Relaxed structures from a DFT study of the etch step (*N)(*O)2Si(NH2) + HCl(g) → (*N)(*O)SiCl(NH2) + *OH (HCl breaking the Si-O back bond) on amorphous Si2N2O with 1.7 NH2, 3.4 OH and 3.4 NH per nm²

They can include metastable forms, forms that only their symmetry keeps from distorting, and reference structures, such as a clean host or a free molecule. Many lattices were held, and may come from another functional. Learned potentials proposed many of the starting structures, and made any amorphous part.

A slab (1 Cl, 25 H, 38 N, 18 O and 35 Si atoms), relaxed in r2SCAN+rVV10 with the first 43 atoms held:
117
Lattice="10.922 0 0 0.0679 10.7905 0 0 0 27.5" pbc="T T F"
H 0.708 9.594 6
H 10.115 7.177 6.79
N 0.896 10.101 6.853
H 7.609 5.787 6.981
H 4.85 7.588 7.139
H 3.106 3.447 7.18
H 0.412 4.178 7.151
H 6.426 8.573 7.28
H 3.903 5.499 7.486
H 7.761 3.693 7.649
O 9.733 1.228 7.785
H 4.053 0.94 7.923
N 7.094 8.241 7.956
Si 10.594 10.637 7.956
N 2.712 3.195 8.079
Si 4.576 6.609 8.206
Si 7.427 6.565 8.23
Si 10.137 7.73 8.165
N 9.49 9.339 8.226
N 7.232 0.273 8.261
Si 1.631 9.395 8.302
H 3.095 9.39 8.338
N 7.762 3.069 8.437
Si 1.142 3.917 8.402
H 6.286 0.528 8.525
Si 8.35 1.501 8.583
N 0.922 7.84 8.628
Si 3.59 1.934 8.909
Si 7.85 9.495 8.861
N 6.018 6.035 9.082
N 8.939 6.819 9.06
N 0.775 10.541 9.269
N 3.588 7.161 9.469
O 0.424 2.97 9.571
N 1.164 5.246 9.554
Si 1.85 6.815 9.665
O 4.874 2.335 9.835
O 2.588 1.441 10.069
Si 8.107 3.356 10.133
N 8.503 1.684 10.305
N 9.365 4.446 10.44
Si 9.002 6.091 10.548
Si 0.161 4.258 10.594
Si 1.45 0.446 10.612
N 7.668 9.674 10.623
Si 6.168 5.477 10.732
N 6.694 3.838 10.954
Si 3.83 7.172 11.186
Si 7.783 0.547 11.269
Si 5.556 2.6 11.277
O 10.335 6.612 11.287
N 2.099 7.255 11.344
O 2.441 10.035 11.273
N 7.527 6.314 11.396
O 4.803 5.9 11.497
N 0.413 1.038 11.888
N 6.276 1.146 11.981
O 4.4 8.357 12.144
Si 1.789 8.778 12.062
N 0.12 9.106 12.072
O 4.53 3.433 12.185
N 0.386 4.013 12.334
Si 7.973 9.217 12.33
Si 10.419 7.634 12.558
N 8.793 10.747 12.573
Si 10.473 10.612 12.707
Si 0.81 2.414 12.882
Si 7.998 6.414 13.048
N 8.822 7.917 12.979
N 2.446 2.23 13.253
Si 5.868 0.16 13.366
N 6.64 9.361 13.42
Si 3.669 3.38 13.526
Si 3.962 8.953 13.649
Si 10.716 5.066 13.74
N 0.35 6.732 13.707
N 2.296 8.659 13.708
N 4.3 10.655 13.671
N 8.952 5.156 13.794
O 3.188 4.804 14.107
Si 3.268 1.128 14.307
O 0.022 2.111 14.308
N 6.861 6.498 14.299
O 10.74 10.455 14.326
N 4.451 2.361 14.655
Si 6.429 8.122 14.72
O 6.553 0.998 14.767
Si 1.369 7.655 14.779
O 6.717 3.776 14.892
H 7.484 0.825 15.029
Si 7.664 5.108 15.046
N 4.761 8.25 14.97
N 0.611 4.552 15.155
Si 0.426 0.83 15.26
N 2.118 0.609 15.425
H 4.237 7.498 15.423
Si 5.917 2.506 15.515
Si 2.244 4.989 15.461
H 0.294 3.705 15.604
H 10.787 9.074 15.596
N 2.371 6.665 15.76
O 0.529 8.453 15.925
O 7.362 8.487 16.015
H 2.418 10.673 16.094
H 7.128 9.26 16.538
O 2.739 4.099 16.72
N 8.049 5.351 16.659
H 2.191 6.886 16.736
O 10.814 0.814 16.766
Cl 8.153 2.023 16.817
H 9.886 1.082 16.924
H 3.686 3.956 16.865
H 8.48 6.219 16.944
N 5.318 2.559 17.108
H 8.32 4.562 17.23
H 4.41 2.138 17.259
H 5.926 2.468 17.906

A slab (1 Cl, 25 H, 38 N, 18 O and 35 Si atoms), relaxed in r2SCAN+rVV10 with the first 43 atoms held:
117
Lattice="10.922 0 0 0.0679 10.7905 0 0 0 27.5" pbc="T T F"
H 0.708 9.594 6
H 10.115 7.177 6.79
N 0.896 10.101 6.853
H 7.609 5.787 6.981
H 4.85 7.588 7.139
H 3.106 3.447 7.18
H 0.412 4.178 7.151
H 6.426 8.573 7.28
H 3.903 5.499 7.486
H 7.761 3.693 7.649
O 9.733 1.228 7.785
H 4.053 0.94 7.923
N 7.094 8.241 7.956
Si 10.594 10.637 7.956
N 2.712 3.195 8.079
Si 4.576 6.609 8.206
Si 7.427 6.565 8.23
Si 10.137 7.73 8.165
N 9.49 9.339 8.226
N 7.232 0.273 8.261
Si 1.631 9.395 8.302
H 3.095 9.39 8.338
N 7.762 3.069 8.437
Si 1.142 3.917 8.402
H 6.286 0.528 8.525
Si 8.35 1.501 8.583
N 0.922 7.84 8.628
Si 3.59 1.934 8.909
Si 7.85 9.495 8.861
N 6.018 6.035 9.082
N 8.939 6.819 9.06
N 0.775 10.541 9.269
N 3.588 7.161 9.469
O 0.424 2.97 9.571
N 1.164 5.246 9.554
Si 1.85 6.815 9.665
O 4.874 2.335 9.835
O 2.588 1.441 10.069
Si 8.107 3.356 10.133
N 8.503 1.684 10.305
N 9.365 4.446 10.44
Si 9.002 6.091 10.548
Si 0.161 4.258 10.594
Si 1.456 0.442 10.61
N 7.679 9.662 10.606
Si 6.16 5.47 10.73
N 6.684 3.83 10.957
Si 3.827 7.185 11.187
Si 7.765 0.537 11.254
Si 5.554 2.575 11.297
O 10.341 6.609 11.281
N 2.096 7.26 11.345
O 2.45 10.039 11.271
N 7.521 6.314 11.387
O 4.801 5.91 11.507
N 0.441 1.043 11.899
N 6.255 1.102 11.952
O 4.357 8.397 12.133
Si 1.805 8.785 12.07
N 0.131 9.115 12.076
O 4.576 3.391 12.293
N 0.44 4.009 12.318
Si 7.958 9.189 12.302
Si 10.429 7.64 12.546
N 8.785 10.731 12.561
Si 10.47 10.617 12.694
Si 0.867 2.413 12.887
Si 8.006 6.405 13.029
N 8.831 7.908 12.967
N 6.59 9.264 13.33
Si 5.921 0.136 13.412
N 2.485 2.217 13.364
Si 3.691 3.381 13.627
N 8.995 5.15 13.719
Si 10.747 5.076 13.684
N 0.376 6.739 13.684
N 2.3 8.686 13.724
Si 3.973 8.98 13.665
N 4.336 10.685 13.799
O 3.18 4.799 14.208
O 0.013 2.136 14.281
N 6.902 6.444 14.321
O 10.727 10.48 14.325
H 7.69 0.929 14.368
Si 3.307 1.152 14.477
O 6.769 0.818 14.651
Si 6.437 8.087 14.675
Si 1.369 7.665 14.776
N 4.462 2.439 14.869
N 4.768 8.179 14.93
O 6.996 3.659 14.98
Si 7.803 5.091 15.027
N 0.547 4.571 15.136
Si 0.385 0.87 15.252
H 4.214 7.468 15.408
N 2.064 0.665 15.543
H 0.248 3.701 15.549
Si 2.157 4.986 15.526
H 10.767 9.083 15.501
Si 5.723 3.054 15.836
N 2.332 6.67 15.795
O 0.479 8.464 15.889
O 7.361 8.53 15.955
H 5.008 5.251 16.223
H 7.218 9.442 16.236
H 2.269 0.002 16.284
N 8.27 5.403 16.621
H 9.616 0.861 16.726
O 10.572 0.961 16.691
O 2.497 4.089 16.816
N 5.129 4.403 16.774
H 8.68 6.309 16.816
H 2.129 6.911 16.762
H 3.466 4.097 17.049
H 8.722 4.681 17.164
Cl 6.338 1.816 17.366
H 5.745 4.643 17.544

A slab (1 Cl, 25 H, 38 N, 18 O and 35 Si atoms), relaxed in r2SCAN+rVV10 with the first 43 atoms held:
117
Lattice="10.922 0 0 0.0679 10.7905 0 0 0 27.5" pbc="T T F"
H 0.708 9.594 6
H 10.115 7.177 6.79
N 0.896 10.101 6.853
H 7.609 5.787 6.981
H 4.85 7.588 7.139
H 3.106 3.447 7.18
H 0.412 4.178 7.151
H 6.426 8.573 7.28
H 3.903 5.499 7.486
H 7.761 3.693 7.649
O 9.733 1.228 7.785
H 4.053 0.94 7.923
N 7.094 8.241 7.956
Si 10.594 10.637 7.956
N 2.712 3.195 8.079
Si 4.576 6.609 8.206
Si 7.427 6.565 8.23
Si 10.137 7.73 8.165
N 9.49 9.339 8.226
N 7.232 0.273 8.261
Si 1.631 9.395 8.302
H 3.095 9.39 8.338
N 7.762 3.069 8.437
Si 1.142 3.917 8.402
H 6.286 0.528 8.525
Si 8.35 1.501 8.583
N 0.922 7.84 8.628
Si 3.59 1.934 8.909
Si 7.85 9.495 8.861
N 6.018 6.035 9.082
N 8.939 6.819 9.06
N 0.775 10.541 9.269
N 3.588 7.161 9.469
O 0.424 2.97 9.571
N 1.164 5.246 9.554
Si 1.85 6.815 9.665
O 4.874 2.335 9.835
O 2.588 1.441 10.069
Si 8.107 3.356 10.133
N 8.503 1.684 10.305
N 9.365 4.446 10.44
Si 9.002 6.091 10.548
Si 0.161 4.258 10.594
Si 1.454 0.443 10.609
N 7.65 9.659 10.618
Si 6.159 5.464 10.725
N 6.687 3.828 10.955
Si 3.833 7.183 11.19
Si 7.764 0.54 11.26
Si 5.565 2.567 11.292
O 10.333 6.611 11.292
N 2.101 7.261 11.347
O 2.445 10.036 11.274
N 7.521 6.312 11.373
O 4.796 5.896 11.497
N 0.424 1.041 11.886
N 6.267 1.111 11.976
O 4.393 8.378 12.148
Si 1.795 8.782 12.068
N 0.125 9.111 12.082
O 4.592 3.374 12.289
N 0.413 4.02 12.323
Si 7.959 9.217 12.332
N 8.794 10.733 12.543
Si 10.416 7.641 12.556
Si 10.462 10.619 12.693
Si 0.826 2.417 12.868
Si 7.993 6.411 13.009
N 8.815 7.911 12.977
N 2.448 2.232 13.305
Si 5.927 0.197 13.474
N 6.644 9.343 13.452
Si 3.667 3.384 13.587
Si 10.741 5.072 13.708
N 0.359 6.74 13.701
N 2.299 8.683 13.718
Si 3.97 8.993 13.66
N 8.973 5.16 13.751
N 4.311 10.696 13.753
O 3.153 4.83 14.087
N 6.818 6.426 14.224
O 10.901 2.151 14.266
O 10.714 10.477 14.323
Si 3.24 1.141 14.406
O 6.602 1.037 14.712
Si 6.41 8.061 14.667
Si 1.366 7.674 14.777
N 4.349 2.443 14.872
O 6.736 3.74 14.878
Si 7.681 5.053 14.947
N 4.759 8.223 14.955
Si 0.326 0.887 15.25
N 0.591 4.577 15.16
Si 5.981 2.378 15.409
H 4.217 7.488 15.411
N 2.018 0.692 15.504
H 0.322 3.682 15.542
Si 2.236 5.014 15.46
H 10.798 9.12 15.494
N 2.345 6.681 15.782
O 0.479 8.473 15.891
O 7.349 8.314 16.023
H 2.231 0.036 16.249
H 3.315 3.356 16.405
H 7.722 7.481 16.383
N 8.227 5.403 16.53
H 9.231 5.516 16.631
O 10.558 1.002 16.691
O 2.822 4.143 16.698
H 2.196 6.918 16.758
H 9.695 0.604 16.893
H 7.689 9.415 16.94
N 6.166 2.252 17.083
H 7.873 4.83 17.287
H 6.57 1.418 17.491
H 5.587 2.757 17.734
Cl 8.096 10.315 17.9

A slab (1 Cl, 25 H, 38 N, 18 O and 35 Si atoms), relaxed in r2SCAN+rVV10 with the first 43 atoms held:
117
Lattice="10.922 0 0 0.0679 10.7905 0 0 0 27.5" pbc="T T F"
H 0.708 9.594 6
H 10.115 7.177 6.79
N 0.896 10.101 6.853
H 7.609 5.787 6.981
H 4.85 7.588 7.139
H 3.106 3.447 7.18
H 0.412 4.178 7.151
H 6.426 8.573 7.28
H 3.903 5.499 7.486
H 7.761 3.693 7.649
O 9.733 1.228 7.785
H 4.053 0.94 7.923
N 7.094 8.241 7.956
Si 10.594 10.637 7.956
N 2.712 3.195 8.079
Si 4.576 6.609 8.206
Si 7.427 6.565 8.23
Si 10.137 7.73 8.165
N 9.49 9.339 8.226
N 7.232 0.273 8.261
Si 1.631 9.395 8.302
H 3.095 9.39 8.338
N 7.762 3.069 8.437
Si 1.142 3.917 8.402
H 6.286 0.528 8.525
Si 8.35 1.501 8.583
N 0.922 7.84 8.628
Si 3.59 1.934 8.909
Si 7.85 9.495 8.861
N 6.018 6.035 9.082
N 8.939 6.819 9.06
N 0.775 10.541 9.269
N 3.588 7.161 9.469
O 0.424 2.97 9.571
N 1.164 5.246 9.554
Si 1.85 6.815 9.665
O 4.874 2.335 9.835
O 2.588 1.441 10.069
Si 8.107 3.356 10.133
N 8.503 1.684 10.305
N 9.365 4.446 10.44
Si 9.002 6.091 10.548
Si 0.161 4.258 10.594
Si 1.453 0.444 10.609
N 7.647 9.656 10.602
Si 6.162 5.466 10.727
N 6.688 3.83 10.955
Si 3.826 7.167 11.193
Si 7.759 0.54 11.251
Si 5.565 2.569 11.286
O 10.322 6.6 11.324
O 2.445 10.036 11.278
N 7.522 6.317 11.381
N 2.097 7.251 11.351
O 4.795 5.886 11.497
N 0.41 1.043 11.869
N 6.258 1.109 11.959
N 0.124 9.101 12.05
Si 1.794 8.78 12.067
O 4.375 8.352 12.168
O 4.576 3.36 12.276
N 0.404 4.017 12.332
Si 7.953 9.211 12.3
N 8.786 10.725 12.527
Si 10.415 7.65 12.575
Si 10.457 10.61 12.669
Si 0.805 2.403 12.88
Si 7.998 6.414 13.022
N 8.811 7.925 12.995
N 2.432 2.206 13.303
Si 5.911 0.182 13.439
N 6.611 9.331 13.373
Si 3.655 3.353 13.574
Si 10.728 5.072 13.721
N 0.34 6.76 13.749
N 2.294 8.686 13.729
Si 3.97 8.982 13.673
N 4.302 10.679 13.746
N 8.967 5.165 13.76
O 3.149 4.799 14.073
O 10.898 2.113 14.282
N 6.839 6.449 14.255
O 10.716 10.433 14.274
Si 3.221 1.116 14.403
Si 6.43 8.094 14.637
O 6.591 0.997 14.693
O 6.696 3.708 14.691
Si 1.382 7.686 14.796
N 4.338 2.412 14.86
Si 7.644 5.01 14.939
N 4.783 8.232 14.986
Si 0.309 0.806 15.234
N 0.593 4.556 15.154
Si 5.989 2.376 15.333
Si 2.235 4.977 15.447
H 4.29 7.422 15.36
N 2.006 0.65 15.502
H 0.3 3.672 15.545
H 8.356 8.628 15.567
N 2.349 6.643 15.757
O 7.446 8.54 15.892
O 0.589 8.605 15.921
H 2.291 10.749 16.211
H 3.338 3.34 16.395
N 8.041 5.034 16.568
O 10.535 0.915 16.681
O 2.839 4.123 16.689
H 2.492 6.923 16.718
H 0.36 8.116 16.717
H 9.647 0.572 16.845
N 6.272 2.353 17.008
H 8.754 5.623 16.965
H 7.831 4.215 17.125
H 7.528 9.534 17.095
H 6.564 1.489 17.448
H 5.693 2.901 17.629
Cl 7.923 10.325 18.113

A slab (1 Cl, 25 H, 38 N, 18 O and 35 Si atoms), relaxed in r2SCAN+rVV10 with the first 43 atoms held:
117
Lattice="10.922 0 0 0.0679 10.7905 0 0 0 27.5" pbc="T T F"
H 0.708 9.594 6
H 10.115 7.177 6.79
N 0.896 10.101 6.853
H 7.609 5.787 6.981
H 4.85 7.588 7.139
H 3.106 3.447 7.18
H 0.412 4.178 7.151
H 6.426 8.573 7.28
H 3.903 5.499 7.486
H 7.761 3.693 7.649
O 9.733 1.228 7.785
H 4.053 0.94 7.923
N 7.094 8.241 7.956
Si 10.594 10.637 7.956
N 2.712 3.195 8.079
Si 4.576 6.609 8.206
Si 7.427 6.565 8.23
Si 10.137 7.73 8.165
N 9.49 9.339 8.226
N 7.232 0.273 8.261
Si 1.631 9.395 8.302
H 3.095 9.39 8.338
N 7.762 3.069 8.437
Si 1.142 3.917 8.402
H 6.286 0.528 8.525
Si 8.35 1.501 8.583
N 0.922 7.84 8.628
Si 3.59 1.934 8.909
Si 7.85 9.495 8.861
N 6.018 6.035 9.082
N 8.939 6.819 9.06
N 0.775 10.541 9.269
N 3.588 7.161 9.469
O 0.424 2.97 9.571
N 1.164 5.246 9.554
Si 1.85 6.815 9.665
O 4.874 2.335 9.835
O 2.588 1.441 10.069
Si 8.107 3.356 10.133
N 8.503 1.684 10.305
N 9.365 4.446 10.44
Si 9.002 6.091 10.548
Si 0.161 4.258 10.594
Si 1.46 0.438 10.607
N 7.65 9.659 10.61
Si 6.163 5.465 10.729
N 6.686 3.827 10.956
Si 3.832 7.17 11.189
Si 7.764 0.537 11.254
Si 5.565 2.566 11.291
O 10.337 6.605 11.291
N 2.101 7.252 11.348
O 2.452 10.032 11.27
N 7.523 6.309 11.385
O 4.793 5.883 11.497
N 0.436 1.043 11.885
N 6.264 1.108 11.968
O 4.387 8.364 12.149
Si 1.804 8.777 12.066
N 0.133 9.106 12.062
O 4.588 3.353 12.299
N 0.415 4.024 12.323
Si 7.955 9.21 12.318
Si 10.421 7.641 12.55
N 8.797 10.729 12.534
Si 10.465 10.611 12.667
Si 0.83 2.426 12.865
Si 8.002 6.413 13.028
N 8.822 7.916 12.968
N 2.443 2.238 13.348
Si 5.911 0.172 13.443
N 6.624 9.332 13.408
Si 3.685 3.372 13.613
Si 10.733 5.079 13.722
N 0.356 6.748 13.708
N 2.302 8.677 13.72
Si 3.977 8.974 13.662
N 4.296 10.684 13.745
N 8.972 5.16 13.768
O 3.201 4.825 14.115
O 10.888 2.148 14.257
N 6.842 6.453 14.259
O 10.722 10.459 14.296
Si 3.241 1.126 14.42
O 6.594 0.974 14.709
Si 6.438 8.092 14.696
O 6.779 3.696 14.769
Si 1.368 7.674 14.782
N 4.374 2.411 14.891
Si 7.652 5.062 14.973
N 4.772 8.23 14.966
N 0.625 4.565 15.141
Si 0.331 0.871 15.203
Si 6.039 2.366 15.357
H 4.245 7.484 15.42
N 2.005 0.655 15.52
Si 2.255 5.016 15.466
H 10.731 9.044 15.524
H 0.337 3.698 15.566
N 2.35 6.685 15.785
O 0.507 8.496 15.909
O 7.409 8.368 15.979
H 2.263 10.671 16.15
H 7.433 9.234 16.4
H 9.522 1.332 16.491
H 3.371 3.394 16.452
O 10.427 1.009 16.612
N 7.988 5.248 16.614
O 2.82 4.149 16.719
H 2.189 6.91 16.763
H 8.375 6.126 16.934
N 6.426 2.296 17.014
H 8.288 4.467 17.178
H 6.291 1.441 17.534
H 6.24 3.1 17.597
H 9.716 10.574 17.837
Cl 8.725 10.051 18.495

A slab (1 Cl, 25 H, 38 N, 18 O and 35 Si atoms), relaxed in r2SCAN+rVV10 with the first 43 atoms held:
117
Lattice="10.922 0 0 0.0679 10.7905 0 0 0 27.5" pbc="T T F"
H 0.708 9.594 6
H 10.115 7.177 6.79
N 0.896 10.101 6.853
H 7.609 5.787 6.981
H 4.85 7.588 7.139
H 3.106 3.447 7.18
H 0.412 4.178 7.151
H 6.426 8.573 7.28
H 3.903 5.499 7.486
H 7.761 3.693 7.649
O 9.733 1.228 7.785
H 4.053 0.94 7.923
N 7.094 8.241 7.956
Si 10.594 10.637 7.956
N 2.712 3.195 8.079
Si 4.576 6.609 8.206
Si 7.427 6.565 8.23
Si 10.137 7.73 8.165
N 9.49 9.339 8.226
N 7.232 0.273 8.261
Si 1.631 9.395 8.302
H 3.095 9.39 8.338
N 7.762 3.069 8.437
Si 1.142 3.917 8.402
H 6.286 0.528 8.525
Si 8.35 1.501 8.583
N 0.922 7.84 8.628
Si 3.59 1.934 8.909
Si 7.85 9.495 8.861
N 6.018 6.035 9.082
N 8.939 6.819 9.06
N 0.775 10.541 9.269
N 3.588 7.161 9.469
O 0.424 2.97 9.571
N 1.164 5.246 9.554
Si 1.85 6.815 9.665
O 4.874 2.335 9.835
O 2.588 1.441 10.069
Si 8.107 3.356 10.133
N 8.503 1.684 10.305
N 9.365 4.446 10.44
Si 9.002 6.091 10.548
Si 0.161 4.258 10.594
Si 1.463 0.435 10.605
N 7.642 9.649 10.598
Si 6.158 5.447 10.728
N 6.68 3.815 10.95
Si 7.765 0.526 11.235
Si 3.837 7.145 11.179
O 2.47 10.027 11.244
Si 5.569 2.551 11.305
O 10.351 6.601 11.275
N 2.11 7.249 11.344
N 7.517 6.275 11.423
O 4.773 5.834 11.487
N 0.438 1.034 11.881
N 6.278 1.096 11.955
Si 1.822 8.781 12.049
O 4.44 8.334 12.107
N 0.155 9.111 12.068
N 0.444 4.025 12.307
Si 7.962 9.209 12.304
O 4.694 3.271 12.454
Si 10.444 7.637 12.536
N 8.798 10.727 12.504
Si 10.457 10.609 12.657
Si 0.829 2.418 12.859
N 8.842 7.918 12.925
Si 8.013 6.404 13.064
N 2.442 2.209 13.316
Si 5.904 0.19 13.419
N 6.631 9.358 13.388
Si 4.032 8.961 13.607
Si 3.725 3.263 13.728
Si 10.845 5.095 13.687
N 0.443 6.759 13.667
N 2.36 8.681 13.683
N 4.278 10.675 13.692
N 9.108 5.27 13.824
O 10.846 2.158 14.222
O 3.31 4.737 14.227
O 10.626 10.468 14.3
Si 3.108 1.031 14.403
N 7.065 6.6 14.464
Si 1.452 7.672 14.738
O 6.503 0.962 14.755
Si 6.506 8.226 14.766
N 4.815 8.233 14.927
N 4.213 2.252 15.05
N 0.701 4.558 15.114
Si 0.209 0.895 15.217
Si 8.346 5.747 15.349
H 10.962 9.216 15.344
H 4.313 7.474 15.386
N 1.867 0.615 15.485
Si 2.309 5.001 15.522
H 0.346 3.727 15.563
N 2.399 6.685 15.767
O 0.545 8.517 15.809
Si 5.411 1.384 15.897
H 7.326 3.854 16.09
H 9.958 7.362 16.123
O 7.257 8.797 16.086
H 2.124 0.04 16.279
O 7.951 4.542 16.334
H 4.85 9.923 16.31
N 9.164 6.798 16.423
H 7.968 8.195 16.417
H 9.418 0.942 16.645
O 10.378 1.013 16.638
N 4.694 0.066 16.706
H 3.293 3.398 16.653
H 2.314 6.965 16.739
O 2.795 4.207 16.847
H 9.377 6.38 17.32
Cl 6.23 2.479 17.419
H 4.812 0.028 17.708

A slab (1 Cl, 25 H, 38 N, 18 O and 35 Si atoms), relaxed in r2SCAN+rVV10 with the first 43 atoms held:
117
Lattice="10.922 0 0 0.0679 10.7905 0 0 0 27.5" pbc="T T F"
H 0.708 9.594 6
H 10.115 7.177 6.79
N 0.896 10.101 6.853
H 7.609 5.787 6.981
H 4.85 7.588 7.139
H 3.106 3.447 7.18
H 0.412 4.178 7.151
H 6.426 8.573 7.28
H 3.903 5.499 7.486
H 7.761 3.693 7.649
O 9.733 1.228 7.785
H 4.053 0.94 7.923
N 7.094 8.241 7.956
Si 10.594 10.637 7.956
N 2.712 3.195 8.079
Si 4.576 6.609 8.206
Si 7.427 6.565 8.23
Si 10.137 7.73 8.165
N 9.49 9.339 8.226
N 7.232 0.273 8.261
Si 1.631 9.395 8.302
H 3.095 9.39 8.338
N 7.762 3.069 8.437
Si 1.142 3.917 8.402
H 6.286 0.528 8.525
Si 8.35 1.501 8.583
N 0.922 7.84 8.628
Si 3.59 1.934 8.909
Si 7.85 9.495 8.861
N 6.018 6.035 9.082
N 8.939 6.819 9.06
N 0.775 10.541 9.269
N 3.588 7.161 9.469
O 0.424 2.97 9.571
N 1.164 5.246 9.554
Si 1.85 6.815 9.665
O 4.874 2.335 9.835
O 2.588 1.441 10.069
Si 8.107 3.356 10.133
N 8.503 1.684 10.305
N 9.365 4.446 10.44
Si 9.002 6.091 10.548
Si 0.161 4.258 10.594
Si 1.467 0.432 10.606
N 7.642 9.655 10.597
Si 6.156 5.448 10.724
N 6.678 3.816 10.951
Si 7.763 0.531 11.238
Si 3.833 7.144 11.184
O 2.471 10.021 11.247
Si 5.566 2.553 11.311
O 10.349 6.595 11.278
N 2.106 7.245 11.347
N 7.515 6.29 11.395
O 4.774 5.837 11.487
N 0.453 1.033 11.891
N 6.274 1.095 11.959
N 0.15 9.108 12.045
O 4.414 8.33 12.132
Si 1.816 8.777 12.052
N 0.436 4.016 12.314
Si 7.961 9.217 12.3
O 4.695 3.263 12.47
Si 10.44 7.641 12.53
N 8.8 10.732 12.505
Si 10.461 10.605 12.651
Si 0.841 2.415 12.878
N 8.839 7.926 12.921
Si 8.008 6.423 13.027
Si 5.894 0.186 13.422
N 2.451 2.217 13.365
N 6.625 9.356 13.379
Si 3.999 8.965 13.628
Si 10.811 5.091 13.687
N 0.414 6.754 13.67
N 2.324 8.682 13.702
N 4.266 10.677 13.707
Si 3.75 3.262 13.763
N 9.063 5.248 13.79
O 10.855 2.134 14.24
O 3.315 4.734 14.25
O 10.641 10.432 14.286
Si 3.114 1.036 14.449
N 6.979 6.579 14.36
Si 6.49 8.203 14.723
O 6.51 0.933 14.765
Si 1.405 7.669 14.757
N 4.801 8.248 14.946
N 4.236 2.249 15.097
N 0.674 4.561 15.116
Si 0.205 0.851 15.218
Si 8.081 5.521 15.227
H 4.311 7.47 15.386
H 10.811 9.099 15.435
N 1.864 0.605 15.517
H 0.375 3.678 15.503
Si 2.289 5.002 15.522
O 7.198 4.273 15.725
N 2.376 6.685 15.771
Si 5.436 1.35 15.921
O 0.469 8.442 15.858
O 7.316 8.707 16.034
H 4.791 9.893 16.245
H 2.117 0.021 16.306
H 7.514 3.63 16.366
H 9.8 6.722 16.351
H 7.906 8.019 16.403
N 8.89 6.301 16.519
H 9.387 0.726 16.593
O 10.325 0.945 16.618
H 3.299 3.415 16.65
N 4.674 0.022 16.683
H 2.284 6.957 16.745
O 2.755 4.193 16.849
H 8.858 5.896 17.444
Cl 6.34 2.231 17.564
H 4.88 10.725 17.68

A slab (1 Cl, 25 H, 38 N, 18 O and 35 Si atoms), relaxed in r2SCAN+rVV10 with the first 43 atoms held:
117
Lattice="10.922 0 0 0.0679 10.7905 0 0 0 27.5" pbc="T T F"
H 0.708 9.594 6
H 10.115 7.177 6.79
N 0.896 10.101 6.853
H 7.608 5.787 6.981
H 4.85 7.588 7.139
H 3.106 3.447 7.18
H 0.412 4.178 7.15
H 6.426 8.573 7.28
H 3.903 5.499 7.486
H 7.761 3.693 7.649
O 9.733 1.228 7.785
H 4.053 0.94 7.923
N 7.094 8.241 7.956
Si 10.594 10.637 7.956
N 2.712 3.195 8.079
Si 4.576 6.609 8.206
Si 7.427 6.565 8.23
Si 10.137 7.73 8.165
N 9.49 9.339 8.226
N 7.232 0.273 8.261
Si 1.631 9.395 8.302
H 3.095 9.39 8.338
N 7.762 3.068 8.436
Si 1.142 3.917 8.402
H 6.286 0.528 8.525
Si 8.35 1.5 8.583
N 0.922 7.84 8.628
Si 3.59 1.934 8.909
Si 7.85 9.495 8.861
N 6.018 6.035 9.082
N 8.939 6.819 9.06
N 0.775 10.541 9.269
N 3.588 7.161 9.469
O 0.424 2.97 9.571
N 1.164 5.246 9.554
Si 1.85 6.815 9.665
O 4.874 2.335 9.835
O 2.588 1.441 10.069
Si 8.107 3.356 10.133
N 8.503 1.684 10.304
N 9.365 4.446 10.44
Si 9.002 6.091 10.548
Si 0.161 4.258 10.594
Si 1.465 0.434 10.604
N 7.638 9.655 10.601
Si 6.157 5.448 10.725
N 6.679 3.816 10.95
Si 7.763 0.533 11.241
Si 3.836 7.149 11.181
Si 5.567 2.553 11.311
O 10.35 6.602 11.273
N 2.109 7.251 11.345
O 2.469 10.027 11.25
N 7.515 6.286 11.406
O 4.775 5.841 11.488
N 0.441 1.033 11.881
N 6.278 1.1 11.973
O 4.427 8.336 12.122
Si 1.819 8.781 12.055
N 0.152 9.112 12.061
N 0.452 4.021 12.303
Si 7.96 9.216 12.308
O 4.687 3.276 12.454
Si 10.44 7.64 12.532
N 8.798 10.732 12.508
Si 10.458 10.609 12.657
Si 0.835 2.416 12.859
N 8.838 7.923 12.925
Si 8.013 6.411 13.04
N 2.445 2.21 13.331
Si 5.906 0.193 13.444
N 6.637 9.359 13.406
Si 4.017 8.963 13.623
Si 3.728 3.269 13.734
Si 10.838 5.094 13.671
N 0.435 6.756 13.66
N 2.342 8.685 13.699
N 4.277 10.676 13.709
N 9.1 5.254 13.767
O 10.852 2.153 14.222
O 3.302 4.743 14.23
O 10.634 10.459 14.296
Si 3.112 1.035 14.421
N 7.038 6.568 14.424
Si 1.419 7.674 14.748
O 6.501 0.956 14.792
Si 6.502 8.195 14.753
N 4.811 8.224 14.932
N 4.215 2.264 15.064
N 0.683 4.562 15.109
Si 0.208 0.887 15.215
Si 8.244 5.576 15.263
H 4.302 7.468 15.388
H 10.871 9.164 15.383
N 1.867 0.615 15.499
H 0.356 3.697 15.515
Si 2.293 5.007 15.517
O 7.758 4.159 15.845
N 2.377 6.69 15.772
O 0.473 8.469 15.826
Si 5.41 1.402 15.921
O 7.275 8.729 16.082
H 9.77 7.131 16.208
H 2.12 0.029 16.286
H 4.872 9.927 16.315
N 9.019 6.498 16.486
H 7.869 8.063 16.487
H 9.397 1.01 16.599
O 10.36 1.013 16.628
H 3.274 3.4 16.643
H 7.167 4.059 16.599
N 4.693 0.068 16.708
H 2.279 6.96 16.746
O 2.779 4.211 16.843
H 9.333 5.976 17.294
Cl 6.118 2.459 17.556
H 4.75 0.035 17.715
